Calculated properties

With PET-OMat-S (machine-learned potential), we obtain for Ga3Ta2 (space group P4/m, tetragonal) a formation energy from the elements of -0.14 eV per atom. With HSE06@PBE, we obtain for a freestanding sheet of antimony monophosphide (SbP) (remark: doubtful: the step to a band edge, which was taken from another method's bands, may not hold here) a calculated E_g^dir of 0.738 eV. With PBEsol, we obtain for AlInCu2O4 (space group C2/m, monoclinic) (-1.6% [010] uniaxial strain) a calculated E_g^dir of 1.282 eV. Calculations on SnSiO4 (space group C2, monoclinic) ((010)-plane biaxial strain: +2%) with LDA yield a calculated bandgap of 2.99 eV. With PBE+D3(BJ), we obtain for lutetium oxide iodide (LuOI) (space group P4/nmm, tetragonal) (ε_biax = +2% in the (001) plane, all other strains zero) a mean NN distance of 2.604 Å, a shortest I–neighbor distance in the first coordination shell of 3.355 Å and a largest I–ligand distance in the first coordination shell of 4.260 Å. Calculations on anti-Ruddlesden-Popper Ca4P2O with rev-vdW-DF2 yield a V/N of 21.7 Å³ per atom. Calculations on Sb8Te9 (space group R-3m, rhombohedral) with LDA yield a formation energy from the elements of -0.11 eV per atom. With r2SCAN, we obtain for Al9CuAgIr (space group P4mm, tetragonal) an average DOS within approximately ±0.4 eV of the Fermi level of 0.324 states/eV per atom. Calculations on SnNiTl2Te4 (space group I-42m, tetragonal) with LDA yield a magnetic moment per atom of 0.02 μB per atom. With PBE, we obtain for MoW (space group P21/m, monoclinic) an average DOS within approximately ±0.2 eV of the Fermi level of 0.515 states/eV per atom and a Fermi velocity averaged over the Fermi surface of 7.392 10⁵ m/s. With PBE+D3(BJ), we obtain for Cd2Zr2P3Cl3 (space group C2/m) a shortest P–neighbor distance in the first coordination shell of 2.488 Å and a largest P–ligand distance in the first coordination shell of 2.692 Å. With PBE, we obtain for Ni3Mn (space group P4/mmm, tetragonal) (+0.8% [001] uniaxial strain) a calculated bandgap of 0.00 eV. In the lab, unstrained Ni3Mn (ordered fcc, Pm-3m) shows a band gap of 0 eV (metallic, no gap). Calculations on Zn3SSeTe (space group P3m1, trigonal) with mBJ yield a calculated E_g^dir of 1.687 eV. With r2SCAN, we obtain for silicon dioxide (SiO2) (space group I4/mmm, tetragonal) ((001)-plane biaxial strain: +0.5%) an average electron effective mass of 0.61 m0. As measured, SiO2 (amorphous) has an electron mass of 0.5 m_e (film, tunnelling effective mass, thermally grown thin oxide, Fowler-Nordheim tunnelling). Calculations on Sr2ZrSnO6 (space group I4/m) with MACE-MPA-0 (machine-learned potential) yield a V/N of 14.0 Å³ per atom. With LDA (VWN), we obtain for SnIn2Ag9 (space group P-3m1, trigonal) an average DOS within approximately ±0.4 eV of the Fermi level of 0.301 states/eV per atom.